With r2SCAN+rVV10, we obtain for the reaction CoCp(CO)2 → Co(C5H5)(CO)* + CO (CoCp(CO)2 = dicarbonyl(cyclopentadienyl)cobalt) on amorphous SiO₂ with 4.1 OH per 100 Å² of surface (in-plane cell area 1.45 nm²) (remark: this method missed its lab check on barriers; one patch of a glass that a learned potential made; the slab has a lower form) an activation barrier (from the adsorbed state) of 2.24 eV and a transition-state energy (relative to the separated reactants) of 1.26 eV.